DFT results

Q: What does DD-RSH-CAM give for silicon on the boron site in Ag2AlBSe4 (I-4, no. 82)?
A: The (+/-) charge transition level above the VBM is 2.31 eV and the (+/-) charge transition level below the CBM is 0.48 eV.